DFT results

Task: estimate the r2SCAN+rVV10 result for a surface O atom (bonded to 2 Zn, and to Zr of the adsorbate; 0.2 Å below the adsorbate-free surface's top heavy atom) beside the adsorbed product of the step O-ZrCl3* + H2O → O-ZrCl2(OH)* + HCl (earlier: ZrCl4 binds at O-H and loses Cl as HCl) on amorphous InGaZnO<sub>4</sub> with 6.9 OH groups/nm² (coverage 0.86 per nm²) (remark: one small patch, and a learned potential made the glass; the surface is metastable, as it has a lower form; the product may have lower forms).
Answer: shortest bond length O-Zn 1.96 Å, longest bond length O-Zn 1.97 Å and bond length O-Zr (to the adsorbate) 1.95 Å

Q: What does r2SCAN+rVV10 give for a surface O atom (bonded to 3 Zn, and to Hf of the adsorbate; 1.1 Å below the adsorbate-free surface's top heavy atom; one of 2 alike) beside the adsorbed product of the step Hf(NMe2)3* → Hf(NMe2)2* + NMe2* (earlier: Hf(NMe2)4 dissociates at its bond to NMe2) on bare wurtzite ZnO(10-10) surface (coverage 0.75 per nm²) (remark: the product may have lower forms)?
A: The shortest bond length O-Zn is 1.96 Å, the longest bond length O-Zn is 2.10 Å and the bond length O-Hf (to the adsorbate) is 2.03 Å.